Computed values

With r2SCAN with HSE06 band edges, we obtain for a Cl dopant on an O site (ClO) in triclinic Ba$_{10}$Bi$_{7}$Sb$_{3}$O$_{30}$ (P$\bar{1}$) (site 2i at 0.37 0.57 0.12) (remark: further charges may be stable) a (-1/+1) thermodynamic transition level above the valence band edge of 0.95 eV and a (-1/+1) thermodynamic transition level below the conduction band edge of 0.50 eV. Calculations on a (0 0 1)-oriented monoclinic Ge$_{3}$SeS$_{2}$ surface (P2$_{1}$/m) (top layer S, then Ge, from the bulk band edges) with r2SCAN+rVV10 yield a CBM depth below vacuum of 4.43 eV. With r2SCAN with HSE06 band edges, we obtain for N on O's site in La2WO6 (Pmn21) (site 2a at 0 0.45 0.54) a number of unpaired electrons (q = +3) of 0.00, a number of unpaired electrons (q = +2) of 1, a number of unpaired electrons (q = +1) of 0.00 and a number of unpaired electrons (q = -1) of 0.00. With DFT-r2SCAN, we obtain for a (1 1 0)-oriented cubic ordered ZnTe$_{0.125}$Se$_{0.875}$ surface (F$\bar{4}$3m) (top layer Zn$_{4}$TeSe$_{3}$, then Zn$_{4}$Se$_{4}$, from the bulk band edges) a valence band maximum below the vacuum level of 5.78 eV. With r2SCAN+rVV10, we obtain for rhombohedral TaNS (R$\bar{3}$m) an exfoliation energy of 19.8 meV Å⁻², an E$_{exf}$ of 34 meV atom⁻¹ and an exfoliation energy relative to a lower-energy bulk stacking of 20.6 meV Å⁻². Calculations on a (0001)-oriented trigonal AgInSe$_{2}$ surface (P3m1) (top layer Ag, then Se) with r2SCAN+rVV10 yield a vacuum work function of 4.18 eV. With DFT-HSE06, we obtain for a (0 0 1)-oriented orthorhombic Sr$_{2}$Cu$_{3}$O$_{5}$ surface (Immm) (top layer SrO, then CuO, from the bulk band edges) a CBM depth below vacuum of 1.46 eV. Calculations on murdochite-type Ni$_{6}$MnO$_{8}$ (Fm$\bar{3}$m) with r2SCAN+U yield a theoretical energy band gap of 2.36 eV. Calculations on the (001) surface of LaNbO4 (I41/a) (ending in 2 O over LaNb) with DFT-r2SCAN yield a surface energy γ of 0.81 J/m^2. With DFT-HSE06, we obtain for a vacancy–H defect pair (V$_{Y}$–H$_{i}$) in C-type Y$_{2}$O$_{3}$ (remark: shallow levels aren't counted) a most negative thermodynamically stable charge state of -4 e. Calculations on a (1 0 0)-oriented cubic Ca$_{6}$SnO$_{8}$ surface (Fm$\bar{3}$m) (top layer O, then Ca$_{4}$O$_{2}$, from the bulk band edges) with DFT-HSE06 yield a CBM depth below vacuum of 0.61 eV. With DFT-r2SCAN, we obtain for a dilute Ag dopant in tetragonal Ta$_{2}$Si (I4/mcm) (remark: it replaces Si; with a chemical potential of -1.64 eV for the replaced atom) a dissolution energy from the elemental solute of 1.69 eV.